First-principles data

orthorhombic HfCuKSe₃ (space group Pnma) by the study of doping limits (r²SCAN, against HSE06's band edges) -> n-type doping limit (E_CBM − E_F) 0.01 eV, p-type doping limit above the VBM -1.04 eV
Sn7Ge3O20 (space group Cmmm) by the study of doping limits (r²SCAN, against HSE06's band edges) -> n-type doping limit (E_CBM − E_F) -1.81 eV
tetragonal ordered ZnSn₀.₅Ge₀.₅As₂ (space group I4̄) by the study of doping limits (r²SCAN, against HSE06's band edges) -> n-type doping limit (E_CBM − E_F) -0.13 eV, p-type doping limit above the VBM -0.28 eV
monoclinic Cu₃PSe₃S (space group Cm) by the study of doping limits (r²SCAN, against HSE06's band edges) -> n-type doping limit (E_CBM − E_F) 0.55 eV, p-type doping limit above the VBM -1.01 eV, max(n-type doping limit below CBM, p-type doping limit above VBM) 0.55 eV
orthorhombic Cu₃Y₈LiP₄O₈ (space group Aem2) by the study of doping limits (r²SCAN, against HSE06's band edges) -> n-type doping limit (E_CBM − E_F) 1.43 eV, p-type doping limit above the VBM -1.30 eV
rhombohedral Bi₂Se₃ (space group R3̄m) by the study of doping limits (r²SCAN+rVV10, against HSE06's band edges) -> n-type doping limit (E_CBM − E_F) -0.26 eV, p-type doping limit above the VBM -0.06 eV
orthorhombic Si₅C₅H₂ (space group Cmc2₁) by the study of doping limits (r²SCAN+rVV10, against HSE06's band edges) -> n-type doping limit (E_CBM − E_F) -1.22 eV, p-type doping limit above the VBM -0.02 eV
Li3PS4 (space group Pmn21) by the study of doping limits (r²SCAN, against HSE06's band edges) -> n-type doping limit (E_CBM − E_F) 1.26 eV, p-type doping limit above the VBM 0.57 eV